At the HSE06 + SOC level, InAs/Zn0.5Cd0.5Se0.5625Te0.4375 on GaSb(110) (remark: this method failed a lab check: barrier for electrons) shows an electron barrier from the first layer into the second of 0.699 eV.
At the r²SCAN+rVV10 level, a film of Ca₃WO₆(010) on BiAlO₃(112̄0), lattice match 2 shows a shortest distance across of 1.83 Å.
At the r²SCAN+rVV10 with HSE06 band edges level, DyH₂(111) deposited on AgGaTe₂(101) (remark: this method failed a lab check: a barrier's change between two metals on one substrate; 4f levels left out) shows an electron barrier of 0.143 eV and a hole barrier of 0.915 eV.
According to r²SCAN+rVV10, a film of Sr₂Ta₂O₇(010) on ZnAl₂O₄(110) has a work of separation of 1.26 J/m², a shortest distance across of 1.85 Å and an interface dipole of -1.98 eV.
At the r2SCAN level, trigonal O₆Sc₂W in P321 shows a bulk modulus of 172 GPa.
At the r²SCAN+rVV10 level, monolayer arsenene on Bi(01-12) shows a unrelaxed work of separation of 0.338 J/m², a spacing of 3.35 Å, a work function of the contact of 4.14 eV and a change of vacuum level on adding the sheet of 0.156 eV.
According to r²SCAN+rVV10 with HSE06 band edges, SrPd₅(101̄0) deposited on tetragonal BaTiO₃(110) (remark: this method failed a lab check: a barrier's change between two metals on one substrate) has an electron barrier of 0.0274 eV and a hole barrier of 3.26 eV.
At the r²SCAN+rVV10 level, a film of Li(100) on LaS(100) shows a work of separation of 0.784 J/m², a shortest distance across of 2.34 Å and a contact potential of 1.04 eV.
At the r²SCAN+rVV10 with HSE06 band edges level, TaSi₂(0001) deposited on CaZrO₃(010), lattice match 2 (remark: this method failed a lab check: a barrier's change between two metals on one substrate) shows an electron barrier of 1.79 eV and a hole barrier of 3.84 eV.
According to r²SCAN+rVV10, a film of In(101) on Ta₂AlC(0001), lattice match 2 has a work of separation of 3.18 J/m², a shortest distance across of 2.88 Å and a contact potential of -1.26 eV.
At the r2SCAN level, Mg4TiN4 in Cmcm shows a formation energy of -1.08 eV/atom.
At the HSE06 + SOC level, the AlP/InₓGa₁₋ₓP (x = 0.25) heterojunction, (001) orientation, at the in-plane lattice constant of Al₀.₁₂₅Ga₀.₈₇₅P shows an electron barrier from the first layer into the second of 0.524 eV, a hole barrier from the first layer into the second of -0.704 eV, a theoretical first layer's gap of 2.21 eV and a theoretical second layer's gap of 2.03 eV.
At the r²SCAN+rVV10 with HSE06 band edges level, V₃Sn(111) deposited on TaVO₅(010) (remark: this method failed a lab check: a barrier's change between two metals on one substrate) shows an electron barrier of 0.0667 eV and a hole barrier of 3.43 eV.
According to r²SCAN+rVV10, Mo0.5W0.5S2 on PtSSe has a binding energy of 16.1 meV/Å², a spacing of 3.45 Å and an interface dipole of 0.0450 eV.
According to r²SCAN+rVV10, a film of Nb₃B₄(001) on CsAuCl₃(001) (remark: this method failed a lab check: work of separation) has a work of separation of 2.63 J/m².
According to r²SCAN+rVV10, a film of rhombohedral InSe(0001) on tetragonal ZrO₂(101) has a work of separation of 0.287 J/m², a shortest distance across of 3.13 Å and an interface dipole of 0.00380 eV.
According to r²SCAN+rVV10, Im-3m Na(111) on R-3 Pd20Te7(10-11) has a work of separation of 1.55 J/m², a shortest distance across of 2.75 Å and a contact potential of -2.24 eV.
At the r²SCAN+rVV10 with HSE06 band edges level, Im-3m Cs(110) on I4/mmm Bi2O2Te(103) (remark: this method failed a lab check: a barrier's change between two metals on one substrate) shows a hole barrier of 0.903 eV.
According to r²SCAN+rVV10 with HSE06 band edges, HfS₃(001) grown on MgS(100) has a valence offset (film less substrate) of -0.687 eV and a conduction offset (film less substrate) of -2.58 eV.
According to r²SCAN+rVV10, a film of YB₄(110) on Ta₃N₅(001) has a shortest distance across of 1.51 Å and an interface dipole of -0.416 eV.
At the r²SCAN+rVV10 with HSE06 band edges level, CaS(100) grown on Na₃P(101̄1) shows a valence offset (film less substrate) of -1.50 eV and a conduction offset (film less substrate) of 0.734 eV.
According to HSE06 + SOC, InAs/AlAs0.3125Sb0.6875 on GaSb(110) has an electron barrier from the first layer into the second of 1.32 eV, a hole barrier from the first layer into the second of -0.114 eV, a theoretical first layer's gap of 0.253 eV and a theoretical second layer's gap of 1.46 eV.
At the r²SCAN+rVV10 level, Cmcm TiSi2(021) on Fm-3m Au(110), fit 3 shows a work of separation of 2.66 J/m², a shortest distance across of 2.32 Å and a contact potential of -0.140 eV.
At the r²SCAN+rVV10 level, a film of LaSe(100) on bcc W(110) shows a work of separation of 2.10 J/m², a shortest distance across of 2.66 Å and a contact potential of -2.71 eV.
At the r²SCAN+rVV10 with HSE06 band edges level, a vertical YOBr/MoₓW₁₋ₓS₂ (x = 0.5) heterostructure of monolayers (remark: this method failed a lab check: barrier for holes) shows a hole barrier from the lower sheet into the upper of 1.98 eV.
According to r²SCAN+rVV10, a film of Ir₂P(111) on La₂SiO₅(100) has a shortest distance across of 2.15 Å and an interface dipole of 2.05 eV.
At the r²SCAN+rVV10 with HSE06 band edges level, CrSb(0001) deposited on Se(101̄0), lattice match 2 (remark: this method failed a lab check: a barrier's change between two metals on one substrate) shows an electron barrier of 1.34 eV and a hole barrier of 0.237 eV.
At the r²SCAN+rVV10 with HSE06 band edges level, SrV₂O₆(001) grown on Al₂TiO₅(010) shows a valence offset (film less substrate) of -0.0927 eV and a conduction offset (film less substrate) of -0.609 eV.
According to r²SCAN+rVV10, a film of Nb(110) on GaAs(110) has a shortest distance across of 2.59 Å and an interface dipole of 0.263 eV.
According to r²SCAN+rVV10, a film of cubic ZnS(110) on rhombohedral LaAlO₃(112̄0), lattice match 2 has a work of separation of 1.36 J/m², a shortest distance across of 1.99 Å and an interface dipole of 1.28 eV.
According to HSE06 + SOC, the AlSb/AlₓGa₁₋ₓSb (x = 0.3125) heterojunction, (001) orientation, at the in-plane lattice constant of InAs has an electron barrier from the first layer into the second of -0.109 eV, a hole barrier from the first layer into the second of -0.312 eV, a theoretical first layer's gap of 1.42 eV and a theoretical second layer's gap of 0.999 eV.
At the r²SCAN+rVV10 with HSE06 band edges level, monolayer SnS on TaS2 (remark: this method failed a lab check: a barrier's change between two contacts, against spectra) shows an electron barrier of 1.90 eV and a hole barrier of 0.238 eV.